First-principles data

compound & case & method & remark & result \\
\hline
thermal ALD of Ir on Ir(111) using Ir(Me-amd)(CO)₂ and N₂O & doses: 10 Pa for 2 s then 100 Pa for 10 s, with 5 s purges, Me-amd: N,N'-dimethylacetamidinate & a mean-field microkinetic model on rev-vdW-DF2 (worse than guessing on published processes) & this model missed its lab check; the model has no sink for the precursor's carbon, so any that stays limits growth; self-limited growth, with solid C favoured & net Ir growth per cycle (200 °C) 3.2 atoms/nm² \\
Ir(CH₂CHCH₂)(CO)₃–purge–Si₂Cl₆–purge–H₂–purge sequence for thermal ALD of IrSi on the Si-terminated IrSi(011) substrate (lattice constants b < a < c) & doses: 10 Pa for 2 s then 100 Pa for 10 s then 100 Pa for 10 s, with 5 s purges & a mean-field microkinetic model on r2SCAN+rVV10//rev-vdW-DF2 (worse than guessing on published processes) & this model missed its lab check; growth from the precursor alone may be false; the model has no sink for the precursor's carbon, so any that stays limits growth; unlimited, CVD-like growth from an endless supply of gas, off the film's composition, with solid C favoured & net Ir growth per cycle (300 °C) 2.5 atoms/nm²; net Si growth per cycle (300 °C) 0.088 atoms/nm²; net Ir growth per cycle (400 °C) 21 atoms/nm²; net Si growth per cycle (400 °C) 0.89 atoms/nm² \\